Calculated properties

* MgCdPb2O4 (I4mm, No. 107): DFT-LDA (remark: doubtful: it includes the strain energy of another functional's geometry) alloy formation enthalpy from the P4mm parent compounds CdPbO2 and MgPbO2 37.62 meV/atom